Simulation summary

r²SCAN on HSE06 geometries gives a H–Zn defect pair (H_i–Zn_Sn) in rutile SnO2 (P42/mnm, #136) (charge 0, spin 1/2, about C1 symmetry, nucleus: Sn with 6 O at 2.05 to 2.08 Å, 4.8 Å from the atom with the most spin) (remark: the isotropic part lacks core polarization) an isotropic ¹¹⁹Sn hyperfine coupling a of 22.9 MHz and an axial ¹¹⁹Sn hyperfine coupling b (A∥ = a + 2b) of -0.74 MHz.